r²SCAN predicts that orthorhombic La2CaO4 (Cmcm) has a CBM effective mass of 0.96 m_0.
sX-LDA predicts that orthorhombic In2Ga2P3As (Cmm2) (ordered variant in P1) has a computed VBM–CBM gap of 1.0 eV.